Simulation summary

ωB97X-D3(BJ) run on pre-reaction complex of the gas-phase oxidative addition RhCl₃ + HBr → RhHBrCl₃, singlet finished: net charge of the first reactant fragment from Hirshfeld population analysis = -0.21 e